Simulation summary

borophosphosilicate glass with three B and two P to 14 Si (modelled as Si28B6P4O75), reaction P=O + H2 → P(H)-OH of one molecule with one P=O bond, at one 1.45 Å bond picked as typical, with the attacked P bonded to O at 1.45, O at 1.56, O at 1.56 and O at 1.58 Å, and the double bond's O to 1 P, before the molecule comes | r²SCAN+rVV10 (remark: the glass is a bond-switching model) | net charge on the attacked P by Bader partitioning 3.77 e | partial charge on the double bond's oxygen from Bader analysis -1.47 e
glassy phosphosilicate network of composition Si32P4O74 with 0.125 P atoms per Si, reaction P-O + HBr → P-Br + H-O of one molecule with one P-O bond, at the transition state for a representative 1.54 Å P–O bond, attacked P coordinated by 4 O, leaving O by 1 P and 1 Si at 157° to the bond | r²SCAN+rVV10 (remark: the glass is a bond-switching model) | net charge on the attacked P by Bader partitioning 3.49 e | atoms-in-molecules (AIM) net charge of the leaving oxygen -1.48 e | Bader charge of the bromine from the molecule -0.54 e | Bader charge on the transferred H atom 0.65 e